Simulation summary

With r2SCAN meta-GGA, we obtain for the (100) surface of HgCdO2 (C2/m) (ending in O over HgCd, from the bulk band edges) a valence band maximum below the vacuum level of 6.0 eV.

With r2SCAN meta-GGA, we obtain for a dilute Sr solute in γ-brass Cu9In4 (remark: it replaces In; with a chemical potential of -0.12 eV for the replaced atom) an impurity solution energy relative to its pure element of 0.75 eV.